Simulation summary

When hexagonal YScPd(10-10) surface (P-62m, No. 189) (12.2 Å thick) is calculated with DFT (PBEsol), the electron work function is 2.90 eV.
We ran DFT (r2SCAN) on monoclinic YWO4(010) surface (C2/c, No. 15) (5.5 Å thick) (remark: doubtful: the cell's symmetry or starting geometry may have kept it from a lower structure) and found that its electron work function is 3.32 eV.
We ran DFT (PBEsol) on tetragonal HfTiCu(101) surface (P4/mmm, No. 123) (11.7 Å thick) and found that its electron work function is 3.40 eV.
When a (110)-oriented slab of Ti3W2Zn (~9 Å thick, outermost Ti replaced by Hf) is calculated with DFT (r2SCAN), the electron work function is 4.52 eV.